Relaxed structures from a DFT study of the reaction N-Si(SiCl3)(NH2)2* + NH3 → N-Si(NH2)3* + SiHCl3 (co-reactant's ligand exchange; following N-H* + Si2Cl6 → N-Si(SiCl3)Cl2* + HCl and then N-Si(SiCl3)Cl2* + NH3 → N-Si(SiCl3)Cl(NH2)* + HCl and then N-Si(SiCl3)Cl(NH2)* + NH3 → N-Si(SiCl3)(NH2)2* + HCl; the grafted Si is bonded to one NH of the surface; SiCl3 = trichlorosilyl) on β-Si3N4(0001) with 6.0 NH2 and 6.0 NH per nm²

They can include metastable forms, forms that only their symmetry keeps from distorting, and reference structures, such as a clean host or a free molecule. Many lattices were held, and may come from another functional. Learned potentials proposed many of the starting structures, and made any amorphous part.

A slab (50 H, 72 N and 46 Si atoms), relaxed in r2SCAN+rVV10 with the first 60 atoms held:
168
Lattice="13.1581 0 0 -6.5791 11.3953 0 0 0 27.5" pbc="T T F"
H 10.907 0.976 6
H 6.859 1.361 6
H 1.971 1.461 6
H 4.328 4.775 6
H 0.28 5.159 6
H 8.55 5.26 6
H -2.251 8.573 6
H 6.859 8.958 6
H 1.971 9.058 6
H 4.546 1.866 6.36
H -0.657 2.727 6.36
H 9.268 3.005 6.359
H -2.033 5.664 6.36
H 5.922 6.525 6.36
H 2.69 6.803 6.359
H 4.546 9.463 6.36
H -0.657 10.323 6.36
H -3.89 10.602 6.359
N 8.772 0 7.197
Si 10.487 0.212 7.197
Si 7.731 1.378 7.197
Si 1.52 2.207 7.197
N -0.203 2.392 7.197
N 4.609 2.426 7.197
N 8.752 2.779 7.197
N 2.193 3.798 7.197
Si 3.908 4.011 7.197
Si 1.152 5.177 7.197
Si 8.099 6.006 7.197
N -1.97 6.225 7.197
N 6.376 6.19 7.197
N 2.173 6.577 7.197
N -4.386 7.597 7.197
Si -2.672 7.809 7.197
Si 7.731 8.975 7.197
Si 1.52 9.804 7.197
N -0.203 9.989 7.197
N 4.609 10.023 7.197
N -4.406 10.375 7.197
N 4.386 0 8.649
N 10.985 1.02 8.649
N 1.97 1.372 8.649
N 6.782 1.406 8.649
Si 5.059 1.591 8.649
Si -1.152 2.42 8.649
Si 9.251 3.586 8.649
N -2.193 3.798 8.649
N 4.406 4.818 8.649
N 0.203 5.205 8.649
N 8.549 5.171 8.649
Si -1.52 5.39 8.649
Si 5.427 6.218 8.649
Si 2.672 7.384 8.649
N 4.386 7.597 8.649
N -2.173 8.617 8.649
N 1.97 8.969 8.649
N 6.782 9.003 8.649
Si 5.059 9.188 8.649
Si -1.152 10.017 8.649
Si -3.908 11.183 8.649
Si 10.494 0.201 10.106
Si 7.739 1.386 10.101
Si 1.503 2.208 10.102
N -0.222 2.391 10.097
N 4.617 2.414 10.094
N 8.761 2.79 10.092
N 2.192 3.798 10.132
Si 3.914 3.998 10.102
Si 1.16 5.19 10.101
Si 8.086 6.008 10.1
N -1.961 6.211 10.095
N 6.361 6.189 10.094
N 2.182 6.591 10.094
N -4.384 7.598 10.129
Si -2.663 7.798 10.102
Si 7.74 8.987 10.1
Si 1.505 9.802 10.107
N -0.219 9.99 10.091
N 4.619 10.01 10.095
N -4.4 10.39 10.093
N 2.194 11.392 10.13
Si 9.246 3.603 11.549
Si -1.167 10.014 11.549
N 4.382 0.007 11.637
N 10.991 0.997 11.565
N 1.945 1.376 11.557
N 6.797 1.422 11.553
Si 5.079 1.591 11.556
Si -1.165 2.402 11.562
N 4.413 4.798 11.556
N 0.217 5.22 11.557
N 8.536 5.178 11.552
Si -1.504 5.383 11.555
Si 5.417 6.203 11.555
Si 2.669 7.403 11.555
N 4.388 7.595 11.646
N -2.165 8.601 11.554
N 1.939 8.968 11.567
N 6.799 9.011 11.555
Si 5.079 9.181 11.552
Si -3.912 11.202 11.553
N -2.193 3.796 11.651
N -0.16 2.426 12.948
N 4.576 2.454 12.941
N 8.742 2.73 12.929
N -2.018 6.247 12.937
N 6.427 6.222 12.934
N 2.198 6.506 12.937
N -0.17 10.047 12.926
N 4.572 10.049 12.93
N -4.396 10.32 12.933
Si 10.472 0.216 13.034
Si 7.72 1.359 13.021
Si 1.538 2.205 13.023
Si 3.903 4.02 13.021
Si 1.151 5.155 13.014
Si 8.12 6.009 13.014
Si -2.674 7.825 13.017
Si 7.733 8.959 13.013
Si 1.519 9.812 13.036
N 2.197 3.794 13.182
N -4.379 7.595 13.183
N 2.191 11.393 13.167
H 4.178 1.82 13.635
H 9.468 2.759 13.638
H -0.473 3.144 13.606
H -2.445 5.614 13.615
H 2.984 6.408 13.585
H 6.082 6.891 13.622
H -3.639 10.278 13.617
H -0.513 10.724 13.608
H 4.261 9.424 13.669
H 1.823 7.912 14.237
N 6.759 1.289 14.446
N 2.105 1.371 14.425
N 4.338 4.943 14.411
N 0.145 5.096 14.422
N 8.67 5.17 14.428
N -2.218 8.721 14.423
N 1.916 8.91 14.437
N 6.738 8.915 14.433
N 10.95 0.975 14.501
H -0.534 5.839 14.53
H -1.232 8.93 14.528
H 1.787 0.421 14.557
H 11.822 1.478 14.564
H 8.293 4.244 14.58
H 5.314 5.151 14.568
H 6.129 9.714 14.561
H 6.119 2.04 14.657
H 10.25 1.277 15.162
H 7.265 0.946 15.257
H 2.036 1.906 15.281
H 3.849 4.73 15.27
H 0.653 4.927 15.281
H 8.613 5.725 15.273
H -2.62 8.377 15.285
H 7.271 8.737 15.276
Si 2.405 9.244 16.04
H 4.368 10.536 16.007
H 4.718 8.929 16.23
N 4.033 9.656 16.389
H 0.522 10.603 16.483
N 1.53 10.644 16.572
H 1.299 7.25 16.695
N 2.174 7.732 16.844
H 1.766 10.986 17.494
H 2.45 7.656 17.813
